First-principles data

Task: estimate the SCAN result for Au substituting for Mg (4-fold site) in Mg6YAg4 (P-6m2) (1 in 18) (remark: doubtful: it includes the strain energy of another functional's geometry).
Answer: substitution energy -0.5 eV

Q: What does r2SCAN give for a Si-on-N substitution (site 1 of 3) in Ga5InN3As3 (P3m1, no. 156) (1 in 12) (remark: doubtful: the moment doesn't fit the electron count, so bands are partly filled on this k-mesh)?
A: The net spin moment of the cell is 0.778 μB and the largest spin moment on one atom is 0.094 μB.

Task: estimate the HSE12+SOC result for the (100) surface of BaCuSi (P4/nmm) (6.2 Å film) (remark: doubtful: it includes the strain energy of another functional's geometry).
Answer: surface energy 0.6 J/m²

Q: What does r2SCAN+SOC give for Bi2In9Y6La3Te16 (P1, no. 1) (close pair) (remark: doubtful: it includes the strain energy of another functional's geometry)?
A: The interaction energy of the pair (negative for attraction) is 0.097 eV.